formula	space group	system	method	δ(Ir) relative to metallic Ir [mm/s]
tetragonal CeRhIrGe2	P4/nmm, tetragonal	193Ir Mössbauer spectrum	r2SCAN	0.77
tetragonal ScIr4ZnGa2	P4/mmm, tetragonal	193Ir Mössbauer spectrum	r2SCAN	-0.85